Computed values

DFT-HSE06 run on Ba3Sc2S6 (space group #139) finished: theoretical least direct gap = 1.96 eV
DFT-HSE06 run on Ag4Bi2O5 (space group #52) finished: theoretical least direct gap = 2.91 eV, theoretical band gap with spin-orbit coupling = 2.75 eV
DFT-HSE06 run on SrSbF5 (space group #57) finished: theoretical least direct gap = 6.31 eV
DFT-HSE06 run on La3N2Cl3 (space group #65) finished: theoretical least direct gap = 2.98 eV, theoretical band gap with spin-orbit coupling = 2.97 eV
DFT-r2SCAN run on Cd2Si2SbP3 (space group #5) finished: theoretical least direct gap = 1.12 eV
DFT-HSE06 run on RbBaSiO3(OH) (space group P21) finished: theoretical least direct gap = 5.56 eV
DFT-HSE06 run on BeFeTe2 (space group P-4m2) finished: theoretical least direct gap = 2.44 eV
DFT-HSE06 run on TiSn2O6 (space group #136) finished: theoretical least direct gap = 3.54 eV
DFT-HSE06 run on Li5AlCl8 (space group #65) finished: theoretical least direct gap = 6.84 eV
DFT-HSE06 run on ZnBeSi2N4 (space group #82) finished: theoretical least direct gap = 4.97 eV
PBE0 run on Sr5(BO3)3Cl (space group #20) finished: theoretical least direct gap = 6.48 eV, density = 4.077 g/cm³, energy above competing phases = 4 meV/atom
DFT-HSE06 run on Ba4Sr2Y3Sb3O18 (space group #1) finished: theoretical least direct gap = 5.69 eV, theoretical band gap with spin-orbit coupling = 5.70 eV